Computed values

Crystal, Symmetry, Case, Method, Remark, Result
Al, "Fm-3m, No. 225", "defect pair of copper and off-center sulfur, each replacing one aluminum atom,, cell with 108 lattice sites, actual separation 2.34 Å, nominal site separation 2.82 Å, no bridging host atom, S 4-fold coordinated to Al", r2SCAN, -, minimum S-Al distance 2.52 Å; displacement of S from the ideal lattice site 0.87 Å
RhO(Me-amd)(ads) on Rh(111), -, "Me-amd: N,N'-dimethylacetamidinate", rev-vdW-DF2, this method missed its lab check, "ΔE_f (vs. Rh(s), CH4(g), NH3(g), H2O(g), H2(g)) 4.50 eV"
"bond-cleaving attack of water, assisted by H3PO4, on the Si–N bond of the SiON cluster model Si(OSiH3)2(NH2)-NHSiH3 in the aqueous phase", -, "1 M etchant, 3 more waters treated explicitly, associative channel", LC-ωPBE-D3(BJ)/SMD//B3LYP-D4, this method missed its lab check, "relative Gibbs energy of the post-reaction complex (25 °C, separated reactants as zero) -34.1 kJ mol⁻¹"
bare W(110) surface, -, "C atom (in C10H10Hf; bonded to H and 2 C, and to 2 W of the surface; one of 2 alike) of reacted HfCp2Me2 (split into C10H10Hf (on W) and 2 × CH3 (on W)), coverage = 0.88/nm2", RPBE ΔSCF on r²SCAN+rVV10 geometries, "its lab check passed, but had no case like this; other products may be lower", "C 1s binding energy (referenced to the Fermi level, calibrated to one measured line) 284.55 eV"
NiPdAs, P-62m, r2SCAN structure, HSE06, -, average carrier speed at the Fermi level 5.91 ×10⁵ m/s
rutile TiO2, -, "H interstitial (H_i), charge 0, spin 1/2, about C1 symmetry, nucleus: O with 3 Ti at 1.88 to 2.02 Å, 2.02 Å from the atom with the most spin", HSE06, "the sign means little, as η is near 1", electric quadrupole interaction constant eQV_zz/h of O-17 1.32 MHz; EFG asymmetry parameter η 0.94
8-formula-unit anatase TiO2 cell containing 2 Al_Ti and 1 oxygen vacancy (V_O), -, "lowest arrangement found, (001) film at 0% biaxial strain, space group P-1, the ideal anatase cell's axes a ≤ b", LDA, the same calculation in PBEsol on the r2SCAN+rVV10 structure missed its lab check; the anatase cell is partly reconstructed; its symmetry isn't settled, optical dielectric constant ε_opt (E ∥ a) 5.54; high-frequency relative permittivity ε_∞ in the b direction 5.61; high-frequency dielectric constant along c 5.64
amorphous HfO2 surface with an OH density of 6.7 nm⁻², -, "reaction O-H* + HfCp(NMe2)3 → O-Hf(C5H5)(NMe2)2* + HNMe2 (HfCp(NMe2)3 = (cyclopentadienyl)tris(dimethylamido)hafnium) at a full inhibitor layer of butanethiol (bound by BuSH + OH* → C4H9S* + H2O; 3.3 per nm²), less one molecule per cell,, lateral cell area: 1.19 nm²", HSE06-D3(BJ)//r²SCAN+rVV10, not checked against measurements; an unconfirmed saddle; one patch of a glass that a learned potential made, "E_TS relative to the separated reactants -0.69 eV; activation energy E_a referenced to the adsorbed state 0.21 eV; shift of the transition-state energy by the inhibitor, inhibited less uninhibited surface, each at its best site 1.06 eV"
gaseous TaI4, -, name: tantalum tetraiodide, ωB97M-V//ωB97X-D3(BJ), "not checked against measurements; probably a little low, as the bonds to iodine come out too short", E(neutral) − E(anion) with both at the neutral equilibrium geometry 2.30 eV; vertical electron detachment energy of the anion 2.69 eV
GaN, -, "O interstitial (O_i), charge -1, spin 1/2, about Cs symmetry, nucleus: O with 3 Ga at 1.80 to 2.11 Å, part of the defect, 2.1 Å from the atom with the most spin", PBEsol on HSE06 geometries, this charge is never the stable one, ¹⁷O isotropic hyperfine coupling constant -70.4 MHz; ¹⁷O axial hyperfine parameter b with A∥ = a + 2b -44.9 MHz; Voronoi spin population of the atom 0.276 electrons
polar orthorhombic (Pca21) ZrO2 with uncompensated vacancies on 4.69% of the O sites, -, "stress-free, Zr32O61 cell, uniform polarization reversal through the tetragonal structure", r²SCAN+rVV10, -, "average anion displacement during polarization switching, measured against the cations 0.635 Å; effective charge of an anion over its travel -1.98 e"
"N(CH3)3/CoAl(110), Al/Co-terminated surface", -, simulation cell of 0.91 nm² in the surface plane, rev-vdW-DF2, not checked against measurements, integral adsorption energy per adsorbate at 1.1 nm⁻² (negative if bound) -0.93 eV; integral adsorption energy per adsorbate at 2.2 nm⁻² (negative if bound) -0.75 eV
bare (100) surface of TiN, -, "ordered monolayer of the phosphonic acid C12H27O3P (R-PO(OH)2 → RPO3H* + ½ H2, R = dodecyl), 2-molecule cell, 4.48 molecules/nm²", r²SCAN+rVV10 on rev-vdW-DF2 geometries, not checked against measurements, energy of reaction per attached molecule starting from the unfunctionalised substrate and the gas (negative if downhill) -4.38 eV; bare-surface work function Φ_0 2.78 eV
reaction SiI* → I* + Si* on Mo/Si-terminated tetragonal MoSi2(110), -, -, rev-vdW-DF2, not checked against measurements, reaction energy with each species adsorbed separately -0.36 eV
amorphous InGaZnO4, -, "Ga atom (neighbours O at 1.86, 1.89, 1.94, 2.07 and 2.08 Å; nearest metal Ga at 3.05 Å; 2.65 Å from the defect) at interstitial H (charge +1; as a hydroxyl; nearest metals Ga at 2.4 Å, Ga at 2.7 Å, Zn at 2.7 Å, Ga at 2.8 Å and Ga at 3.2 Å)", r2SCAN, "not checked against measurements; a learned potential made the glass; includes a lasting rearrangement of the glass; without the cell's charged background, about 0.2 eV higher per unit of positive charge; with the core hole its sign may differ", "Ga 1s binding energy shift without final-state effects, relative to the Ga average in the defect-free film 0.41 eV; initial-state contribution to the Ga 1s binding energy shift, referenced to the same atom with no defect present 0.32 eV"
Si2N2O, "Cmc21, No. 36", "F atom occupying an O lattice site (FO), charge state +1, Cs symmetry", PBEsol at r²SCAN's lattice, -, ⟨d(F–Si)⟩ over 2 Si neighbors of the defect F 1.791 Å
Mo, "Im-3m, No. 229", substitutional La solute on the Mo site at a coherent (112) twin boundary, r2SCAN, -, "lanthanum Bader net charge at the nearest site to the fault plane 0.52 e; d_NN(La), site closest to fault plane 2.82 Å; QTAIM charge of La at a site remote from the fault 0.42 e; nearest-neighbor distance of La far from the fault 2.778 Å; defect relaxation volume away from the fault, in the bulk-like region 8.8 Å³"
Si–O bond cleavage in Si(OH)3-OSn(OH)3 (tin silicate cluster model) by HF in aqueous solution, -, "1 M etchant, 3 more waters treated explicitly, associative channel", r²SCAN-D4/SMD//B3LYP-D4, "this method missed its lab check; the change with temperature is unreliable; the metal has fewer neighbors than in many solids, so may react far more easily than its film; the metal may hold too few waters; forms with a further bridge, which can be much lower, were left out", log10 of the pseudo-first-order Eyring rate constant per bond in s⁻¹ at 80 °C and 1 mol/L etchant 3.7
"amorphous mixed oxide of indium, gallium and zinc in the atomic proportions 4:1:1", -, "In atom (neighbours O at 2.07, 2.13, 2.15, 2.16, 2.24 and 2.37 Å; nearest metal Zn at 2.94 Å; 2.81 Å from the defect) at interstitial H (charge +1; as a hydroxyl; nearest metals In at 2.5 Å, In at 2.6 Å, In at 2.8 Å, Ga at 3.1 Å and In at 3.1 Å)", r2SCAN, "such values missed their lab check, which had only other elements; a learned potential made the glass", ¹¹⁵In NMR quadrupolar coupling parameter C_Q 232 MHz; EFG asymmetry parameter η 0.74
Mn-doped tetragonal (P42/nmc) ZrO2 with Mn on 3.12% of cation sites and compensating vacancies on 1.56% of O sites, -, "stress-free, Zr31MnO63 SQS supercell, one configuration", r2SCAN, the same calculation in r2SCAN+rVV10 missed its lab check, ΔE vs. Pca2_1 22.1 meV per formula unit
V_O near the a-HfO2/1L-WS2 interface, -, "4.2 Å deep in amorphous HfO2 from interface 1, site coordinated to 3 Hf, E_F = 0 measured from the VBM of 1L WS2, molecular O2 reference", r²SCAN+rVV10, one site in one model; a lower structure may be missing; not checked against measurements, E^f (q = +2) 2.44 eV
ZnTe, F-43m, "Mg on Zn's site at the intrinsic stacking fault on (111), charge 0", r2SCAN, -, "magnesium Bader net charge at the nearest site to the fault plane 1.60 e; d_NN(Mg), site closest to fault plane 2.761 Å; QTAIM charge of Mg at a site remote from the fault 1.60 e; nearest-neighbor distance of Mg far from the fault 2.756 Å; defect relaxation volume away from the fault, in the bulk-like region 10.0 Å³"
"bare ruthenium(0001) versus amorphous HfO2, OH coverage 6.7 nm⁻²", -, "initial uptake of (cyclopentadienyl)tris(dimethylamido)hafnium after the inhibitor N,N-dimethylaniline (100 Pa; a layer with a one-molecule gap in each cell wherever it stays), 10 Pa precursor partial pressure", transition-state theory on r²SCAN+rVV10 (no better than guessing on published processes), "this method missed its lab check on sticking probabilities; first steps on ideal surfaces, not a film's selectivity; one patch of a glass that a learned potential made; this approach missed its lab check on selectivity; uptake on Ru(0001) may be too high", log10 of the Ru(0001)/HfO2 uptake rate ratio at 150 °C 0.0; log10 of the Ru(0001)/HfO2 uptake rate ratio at 250 °C 0.0; log10 of the Ru(0001)/HfO2 uptake rate ratio at 350 °C 0.0
adsorbed SiBr2I on the silicon-terminated (210) surface of HfSi (indexed with b < c < a), -, -, RPBE//rev-vdW-DF2, the same calculation in rev-vdW-DF2 missed its lab check, "energy of formation from HBr(g), SiH4(g), HI(g) and H2(g) -3.18 eV"
Os, "P63/mmc, No. 194", "isolated 1.73 nm thick (0001) slab, 8-monolayer film, J ∥ [1-100], 300 K", PBEsol on rescaled r²SCAN geometries, not checked against measurements, G_ball/W 29.7 G₀/nm; ballistic conductance per unit cross-sectional area 1.34 ×10¹⁵ S/m²; ballistic conductance per unit area relative to bulk 1.18; conductivity normalised by its bulk value at the same constant τ 1.01
vacuum-separated Hf0.5Zr0.5O2 (110) slab containing 8 cation planes and constructed from the non-centrosymmetric orthorhombic structure (space group Pca2_1), -, "polarized along c, alternating planes of hafnium and zirconium, 3 oxygen per 37 Å² of each face exchanged one-to-one for NH", HSE06 on r²SCAN+rVV10 geometries, this method missed its lab check; sensitive to the arrangement of H; the k-mesh can miss a band edge, ionization energy (IE) from the bulk VBM to the mean vacuum level of the two faces 6.87 eV
α-cristobalite SiO2(101) with 4.9 single silanols per nm², -, "C atom (in C6H17N2OZr; bonded to 2 H, N and C; one of 2 alike) of the adsorbed product of the step O-Zr(NEtMe)3* + H2O → O-Zr(NEtMe)2(OH)* + HNEtMe (earlier: Zr(NEtMe)4 binds at O-H and loses NEtMe as HNEtMe), coverage 0.61 per nm²", r²SCAN on r²SCAN+rVV10 geometries, the product may have lower forms, "atoms-in-molecules (AIM) charge on C in the ground state 0.39 e; C Bader charge (core-hole state, incl. hole charge) -0.73 e; Bader electrons gained by the adsorbate upon core-hole creation (overestimates the charge transfer) 0.08; spread of initial-state C 1s binding-energy shifts over like sites (maximum minus minimum) 0.11 eV"
amorphous Zn2SiO4, -, "reaction Zn-O + H2O → Zn-OH + H-O of one molecule with one Zn-O bond, at one 2.07 Å bond picked as typical, with the attacked Zn bonded to 5 O, and the leaving O to 1 Si and 3 Zn at angles of 96°, 117° and 121° to the bond, in the product", r²SCAN+rVV10, a learned potential made the glass; other bonds change too, distance between the attacked Zn and the leaving O 3.83 Å; Zn(attacked)–O(molecule) distance 2.04 Å; distance between the attacking molecule's oxygen and the transferring hydrogen 3.01 Å; leaving O–transferred H separation 1.00 Å
wurtzite AlN co-doped with Zn (8.33% of cation sites) and Hf (8.33% of cation sites), -, "(0001) film, +2% biaxial strain, one Al40Zn4Hf4N48 SQS", r²SCAN+rVV10, -, effective coordination number (ECN) of Al 4.0; mean bond distance of Al to its bonded neighbours 1.911 Å; effective coordination number (ECN) of Zn 3.9; mean bond distance of Zn to its bonded neighbours 2.058 Å; effective coordination number (ECN) of Hf 4.1; mean bond distance of Hf to its bonded neighbours 2.055 Å
amorphous Si3N4 surface with 4.3 NH2 nm⁻² and 4.3 NH nm⁻², -, "trimethoxy(propyl)silane adsorbed, 1.16 nm² surface unit cell, gas-phase pressure of 10 Pa", transition-state theory on ωB97M-V//r²SCAN+rVV10, not checked against measurements; one patch of a glass that a learned potential made; the slab has a lower form, "log10 of the equilibrium fractional coverage by the intact molecule at 250 °C, ignoring reactions -6.7"
clean GaAs(111)B-(2×2) surface, -, "reaction Ga(CH3)3(g) → Ga(CH3)2* + CH3* (dissociative adsorption) at two atoms of one trimer (bare As and bare As), 1.66 nm² slab cell", rev-vdW-DF2//r²SCAN+rVV10, r2SCAN+rVV10 missed its lab check on barriers, E_a (relative to the adsorbed state) 1.29 eV; E_TS relative to separated reactants 0.81 eV; max(E_j − E_i) over all states i and later states j of the reaction path 1.29 eV
ferroelectric o-phase (Pca21) HfO2 (001) layer between two grounded Ta-terminated TaN (111) contacts, -, "8-cation-layer film, NaCl-type TaN coherently strained to it, single domain, atomically abrupt interfaces, cubic fluorite as the polarization reference", r²SCAN+rVV10, this method missed its lab check; an electrode reconstructed; includes any change in the interface's bonding, "ferroelectric modulation of the electron barrier height (polarisation away from minus towards the electrode) -0.67 eV; switching-induced shift of the electron injection barrier, extrapolated to a thick film (P away from minus toward the electrode) -0.59 eV; λ_eff -0.047 Å"